CuVO3 (Im-3), -1% biaxial strain in the (001) plane by DFT-PBEsol -> electronic density of states near the Fermi level (within about 0.4 eV) 0.507 states/eV per atom, E_strain 3.193 meV atom⁻¹, mean in-plane stress (negative in compression) -4.956 GPa
Rb2Li2SeTe (P4mm) by MN12-SX -> calculated lowest direct bandgap 2.662 eV